{"compound": "amorphous form of Ga₂O₃", "system": "O atom (neighbours Ga at 1.87 Å (which has 4 O), Ga at 1.91 Å (4 O), Ga at 1.94 Å (4 O); 2.06 Å from the defect) at an O vacancy (charge +2; the missing O was bonded to 3 Ga; nearest metals Ga at 1.9 Å, Ga at 2.0 Å, Ga at 2.1 Å, Ga at 2.7 Å and Ga at 2.9 Å)", "method": "LAK on r²SCAN geometries", "remark": "such values missed their lab check; a learned potential made the glass", "NQCC C_Q for ¹⁷O [MHz]": 6.43, "η_Q": 0.19}
{"compound": "amorphous oxide of In and Ga in the atomic ratio 3:1", "system": "O atom (bonded to 4 In; 3.74 Å from the defect) at an O vacancy holding two H (charge 0; as two H on metals; the missing O was bonded to 3 In; nearest metals In at 1.9 Å, In at 2.1 Å, In at 2.1 Å, In at 3.7 Å and In at 3.7 Å)", "method": "LAK on r²SCAN geometries", "remark": "such values missed their lab check; a learned potential made the glass", "NQCC C_Q for ¹⁷O [MHz]": -1.72}
{"compound": "a-In–Ga–Zn–O with cation ratio In:Ga:Zn = 2:3:1", "system": "O atom (bonded to 1 In and 2 Ga; to 1 In and 3 Ga without the defect; 3.27 Å from the defect) at interstitial H (charge +1; as a hydroxyl; nearest metals Ga at 2.6 Å, Zn at 2.6 Å, Ga at 2.6 Å, Ga at 2.9 Å and Ga at 3.3 Å)", "method": "HSE06 on r²SCAN geometries", "remark": "such values missed their lab check; a learned potential made the glass", "NQCC C_Q for ¹⁷O [MHz]": 5.05}
{"compound": "amorphous In-Ga-Zn oxide (In:Ga:Zn = 1:3:6)", "system": "O atom (bonded to 2 Ga and 2 Zn; 2.62 Å from the defect) at an O vacancy (charge +2; the missing O was bonded to 1 Ga and 3 Zn; nearest metals Zn at 2.1 Å, Zn at 2.4 Å, Ga at 2.5 Å, Ga at 2.9 Å and Zn at 3.2 Å)", "method": "r²SCAN", "remark": "such values missed their lab check; a learned potential made the glass; the structure isn't a minimum in HSE06; includes a lasting rearrangement of the glass", "NQCC C_Q for ¹⁷O [MHz]": 3.52, "η_Q": 0.42}
{"compound": "amorphous oxide of In and Zn in the atomic ratio 5:1", "system": "O atom (bonded to 3 In and 1 Zn; 3.20 Å from the defect) at an O vacancy holding one H (charge +1; as H on metal; the missing O was bonded to 4 In; nearest metals In at 2.0 Å, In at 2.2 Å, In at 2.8 Å, In at 3.0 Å and In at 3.6 Å)", "method": "r²SCAN", "remark": "such values missed their lab check; a learned potential made the glass; the sign means little, as η is near 1", "NQCC C_Q for ¹⁷O [MHz]": -2.71, "η_Q": 0.90}
{"compound": "amorphous In-Ga-Zn oxide (In:Ga:Zn = 1:1:4)", "system": "O atom (of a hydroxyl; neighbours Ga at 1.91 Å (which has 4 O), Zn at 2.06 Å (3 O), Zn at 2.46 Å (5 O); H at 0.983 Å; 0.98 Å from the defect) at interstitial H (charge -1; as a hydroxyl; nearest metals Ga at 2.4 Å, Zn at 2.5 Å, Zn at 2.6 Å, Ga at 2.8 Å and Ga at 3.0 Å)", "method": "r²SCAN", "remark": "such values missed their lab check; a learned potential made the glass; it may ionize in a larger cell; metals trap two of the electrons, and in HSE06 such forms are almost never as stable as charge +1", "NQCC C_Q for ¹⁷O [MHz]": -5.37, "η_Q": 0.46}
{"compound": "low-density amorphous InGaZnO₄ (4.75 g/cm³)", "system": "O atom (bonded to 1 In and 2 Zn; 2.90 Å from the defect) at an O vacancy holding one H (charge -1; as H on metal; the missing O was bonded to 1 Ga and 3 Zn; nearest metals Ga at 1.7 Å, Zn at 1.8 Å, Zn at 2.1 Å, Ga at 3.7 Å and In at 3.7 Å)", "method": "LAK on r²SCAN geometries", "remark": "such values missed their lab check; a learned potential made the glass; it may ionize in a larger cell; metals trap two of the electrons, and in HSE06 such forms are almost never as stable as charge +1", "NQCC C_Q for ¹⁷O [MHz]": 4.41}
{"compound": "amorphous oxide of In and Zn in the atomic ratio 1:3", "system": "O atom (bonded to 2 In and 2 Zn; 3.68 Å from the defect) at an O vacancy holding one H (charge -1; as H on metal; the missing O was bonded to 1 In and 3 Zn; nearest metals Zn at 1.5 Å, Zn at 2.0 Å, Zn at 2.1 Å, In at 2.1 Å and In at 3.5 Å)", "method": "r²SCAN", "remark": "such values missed their lab check; a learned potential made the glass; it may ionize in a larger cell; metals trap two of the electrons, and in HSE06 such forms are almost never as stable as charge +1; the sign means little, as η is near 1", "NQCC C_Q for ¹⁷O [MHz]": -1.94, "η_Q": 0.92}
{"compound": "a-In–Ga–Zn–O with cation ratio In:Ga:Zn = 10:1:1", "system": "O atom (bonded to 2 In and 1 Zn; 3.04 Å from the defect) at interstitial H (charge -1; as H on metal; nearest metals In at 1.7 Å, In at 2.2 Å, Zn at 2.3 Å, Zn at 3.4 Å and In at 3.5 Å)", "method": "HSE06 on r²SCAN geometries", "remark": "such values missed their lab check; a learned potential made the glass; usually not the lowest form at this charge; includes a lasting rearrangement of the glass", "NQCC C_Q for ¹⁷O [MHz]": 5.10}
{"compound": "amorphous oxide of In and Zn in the atomic ratio 2:1", "system": "O atom (bonded to 4 In; 3.84 Å from the defect) at an O vacancy (charge +2; the missing O was bonded to 3 In and 1 Zn; nearest metals Zn at 1.9 Å, In at 2.3 Å, In at 2.6 Å, In at 2.7 Å and In at 3.2 Å)", "method": "r²SCAN", "remark": "such values missed their lab check; a learned potential made the glass", "NQCC C_Q for ¹⁷O [MHz]": -1.69, "η_Q": 0.44}
{"compound": "amorphous In-Ga-Zn oxide (In:Ga:Zn = 1:2:1)", "system": "O atom (bonded to 2 In and 1 Ga; 2.89 Å from the defect) at interstitial H (charge +1; as a hydroxyl; nearest metals In at 2.5 Å, Ga at 2.5 Å, In at 2.6 Å, Ga at 3.0 Å and Ga at 3.0 Å)", "method": "LAK on r²SCAN geometries", "remark": "such values missed their lab check; a learned potential made the glass; includes a lasting rearrangement of the glass", "NQCC C_Q for ¹⁷O [MHz]": 4.63}
{"compound": "amorphous oxide of Ga and Zn in the atomic ratio 1:5", "system": "O atom (bonded to 1 Ga and 2 Zn at 1.84 to 1.95 Å), defect-free quenched configuration #2", "method": "r²SCAN", "remark": "such values missed their lab check; a learned potential made the glass; the sign means little, as η is near 1", "NQCC C_Q for ¹⁷O [MHz]": 4.63, "η_Q": 0.96}
{"compound": "amorphous In-Ga-Zn oxide (In:Ga:Zn = 2:1:3)", "system": "O atom (bonded to 1 In, 1 Ga and 2 Zn; 3.62 Å from the defect) at interstitial H (charge +1; as a hydroxyl; nearest metals Zn at 2.5 Å, Zn at 2.5 Å, In at 2.7 Å, Zn at 2.7 Å and In at 3.0 Å)", "method": "LAK on r²SCAN geometries", "remark": "such values missed their lab check; a learned potential made the glass", "NQCC C_Q for ¹⁷O [MHz]": 2.21}
{"compound": "a-In–Ga–Zn–O with cation ratio In:Ga:Zn = 2:1:1", "system": "O atom (bonded to 1 In and 2 Ga; 3.11 Å from the defect) at an O vacancy (charge 0; the missing O was bonded to 1 In, 1 Ga and 1 Zn; nearest metals Ga at 1.5 Å, In at 1.7 Å, Zn at 2.0 Å, Ga at 3.1 Å and Zn at 3.5 Å)", "method": "HSE06 on r²SCAN geometries", "remark": "such values missed their lab check; a learned potential made the glass", "NQCC C_Q for ¹⁷O [MHz]": 4.27}
{"compound": "amorphous In-Ga oxide (In:Ga = 1:5)", "system": "O atom (bonded to 3 Ga; 3.74 Å from the defect) at interstitial H (charge -1; as a hydroxyl; nearest metals Ga at 2.6 Å, Ga at 2.6 Å, In at 2.8 Å, Ga at 3.1 Å and Ga at 3.1 Å)", "method": "HSE06 on r²SCAN geometries", "remark": "such values missed their lab check; a learned potential made the glass; metals trap two of the electrons, and in HSE06 such forms are almost never as stable as charge +1", "NQCC C_Q for ¹⁷O [MHz]": 3.80}
{"compound": "amorphous In-Ga-Zn oxide (In:Ga:Zn = 2:2:1)", "system": "O atom (bonded to 3 In and 1 Ga; 3.98 Å from the defect) at interstitial H (charge -1; as a hydroxyl; nearest metals Ga at 2.3 Å, In at 2.6 Å, In at 2.7 Å, Ga at 2.7 Å and In at 2.9 Å)", "method": "LAK on r²SCAN geometries", "remark": "such values missed their lab check; a learned potential made the glass; the structure isn't a minimum in HSE06; metals trap two of the electrons, and in HSE06 such forms are almost never as stable as charge +1", "NQCC C_Q for ¹⁷O [MHz]": 2.72}